According to DD-r2SCANH, KAgZn3O4 (Cm) (+2.4% isotropic strain within the (010) plane) has a theoretical E_g^dir of 2.304 eV.
At the HSE06 level, Ba3SrTa2O9 (P-3m1) shows a theoretical E_g^dir of 5.026 eV.